single Ni atom adsorbed on monolayer 1T-SnS2, adsorbate–surface reactions permitted / r²SCAN+rVV10 (remark: this method missed its lab check; it reacts with the surface, and a lower structure may well be missing) / Eb = E_slab + E_atom − E_slab+atom 4.37 eV
a single Mo adatom on TiN(111), with a full layer of NH in the places of the next N, unreacted with the surface / RPBE (remark: the same calculation in r2SCAN+rVV10 missed its lab check; rests on an intact structure that is metastable against reacting with the surface; an idealized termination) / Eb = E_slab + E_atom − E_slab+atom 2.47 eV
isolated Ru adatom on H-covered Si(110) (H bound 1:1 to the top-layer Si atoms), adsorbate–surface reactions permitted / HSE06+D3(BJ)//r²SCAN+rVV10 (remark: the same calculation in r2SCAN+rVV10 missed its lab check; it reacts with the surface, and a lower structure may well be missing) / Eb = E_slab + E_atom − E_slab+atom 3.98 eV
isolated Au adatom on W(110), unreacted adsorbed state / GGA-PBEsol (remark: the same calculation in r2SCAN+rVV10 missed its lab check) / Eb = E_slab + E_atom − E_slab+atom 4.12 eV
single Ta atom adsorbed on the bare (001) surface of W2N in the tetragonal β-Mo2N structure, unreacted adsorbed state / r²SCAN+rVV10 (remark: this method missed its lab check; rests on an intact structure that is metastable against reacting with the surface; the slab's magnetism may be an artefact; the surface is metastable, as it has a lower form) / Eb = E_slab + E_atom − E_slab+atom 6.72 eV
a single Ta adatom on bare wurtzite ZnO(10-10), including any reaction with the surface / rev-vdW-DF2 (remark: the same calculation in r2SCAN+rVV10 missed its lab check; it reacts with the surface, and a lower structure may well be missing) / Eb = E_slab + E_atom − E_slab+atom 8.14 eV
single Mo adatom on Mo(110), with half a layer of O in threefold hollows (2×1), adsorbate–surface reactions permitted / r²SCAN+rVV10 (remark: this method missed its lab check; it reacts with the surface, and a lower structure may well be missing) / Eb = E_slab + E_atom − E_slab+atom 3.69 eV
a single Ir adatom on monolayer WSe2, unreacted with the surface / rev-vdW-DF2 (remark: the same calculation in r2SCAN+rVV10 missed its lab check) / Eb = E_slab + E_atom − E_slab+atom 2.84 eV